Computed values

formula & space group & case & functional & remark & result \\
\hline
rhombohedral manganese (Mn) & R-3m & (0001) in-plane biaxial strain of +2%, no out-of-plane cell relaxation & GGA-PBEsol & - & density of states N(E) averaged over approximately E_F ± 0.2 eV 1.472 states/eV per atom; ⟨v_F⟩ 2.765 10⁵ m/s; E_strain 18.16 meV per atom; ⟨σ_∥⟩ (tension positive) 13.31 GPa \\
tetragonal AgPN2 & I-42d & P = 16 GPa & HSE & - & calculated VBM–CBM gap 3.7 eV \\
monoclinic BaZrAsPO8 & Cm & (001) in-plane biaxial strain of -2.4%, no out-of-plane cell relaxation & r²SCAN & - & calculated VBM–CBM gap 4.8 eV \\
hexagonal VFeSb & P6_3/mmc & - & HSE & - & calculated VBM–CBM gap 0.0 eV \\
trigonal MgCd2Zn3Te6 & P3m1 & - & r²SCAN & - & mean atomic volume 32 Å³ per atom \\
CsBr2 & C2/m & - & HSE & - & min. optical phonon freq. at Γ (imag. as negative) 16.21 cm-1 \\
WMo8 & I4/mmm & +3.6% biaxial strain in the (100) plane, other dimensions held & BEEF-vdW & - & density of states N(E) averaged over approximately E_F ± 0.2 eV 0.655 states/eV per atom \\
TiTa3Si2 & Fmm2 & +1.5% biaxial strain in the (001) plane & r²SCAN & - & mean atomic volume 16 Å³ per atom \\
rhombohedral ordered K0.5Li0.5SnBr3 & R3 & - & r²SCAN+D3(BJ)-ATM & without LO-TO splitting & highest phonon wavenumber at q = 0 (without LO–TO splitting) 189 cm-1 \\
trigonal LaMn2Sb2 & P-3m1 & - & r²SCAN & - & mean atomic volume 27 Å³ per atom \\
Li3PTe4 & I-43m & - & r²SCAN & - & formation energy per atom -0.5 eV per atom \\
orthorhombic BaCd2CuO4 & Amm2 & - & r²SCAN & - & density of states N(E) averaged over approximately E_F ± 0.4 eV 0.267 states/eV per atom; ω_max(Γ) of the simulation cell 608.0 cm-1 \\